Q: What does r2SCAN give for Cl_Br (5-fold site) in Br4FeNa2 (Cmmm) (doped with 25% chlorine)?
A: The total spin moment per cell is 4 Bohr magnetons and the maximum local spin moment is 3.611 Bohr magnetons.